Simulation summary

RPBE//r2SCAN+rVV10 predicts that the removal of one surface atom as SiF2(g) on Si(111), with one H on each top Si atom, after replacing 2.6 H per nm² by F (1.15 nm² cell) (remark: not checked against measurements; an upper bound) has a removal energy at the easiest site found, with any ligands taken from the surface of 5.00 eV.
RPBE//r2SCAN+rVV10 gives the removal of one surface atom as AlI3(g) on initially bare Al(110), after adsorbing 8.9 I per nm² (0.90 nm² cell) (remark: not checked against measurements; a rebuilt layer, which a real surface needn't reach; an upper bound) a removal energy at the easiest site found, with any ligands taken from the surface of -0.15 eV.
RPBE//r2SCAN+rVV10 predicts that the removal of one surface atom as Cu(g) on Cu(111) surface carrying 13.7 adsorbed nitrogen atoms per nm², with no termination before adsorption (0.66 nm² supercell) (remark: not checked against measurements; a rebuilt layer, which a real surface needn't reach; an upper bound) has a removal energy at the easiest site found, with any ligands taken from the surface of 2.78 eV.
HSE06//r2SCAN+rVV10 gives the removal of one surface atom as SiF3(g) on initially bare Si0.5Ge0.5(100), with buckled dimers (p(2×2)), after adsorbing 9.8 F per nm² (1.23 nm² supercell) (remark: not checked against measurements; a rebuilt layer, which a real surface needn't reach; an upper bound; one random arrangement of the alloy) a removal energy at the easiest site found, with any ligands taken from the surface of 2.62 eV.